AlP (aluminum phosphide) (R-3m) (same cell size and shape as GaP) was studied in PBE, where its frequency of the lowest Γ-point optical mode (negative values denote imaginary frequencies) equals 78.99 cm^-1. Within MACE-MPA-0 (machine-learned potential), Zn6S3SeTe2 (Pmm2) is found to have a frequency of the lowest Γ-point optical mode (negative values denote imaginary frequencies) of 34.07 cm^-1.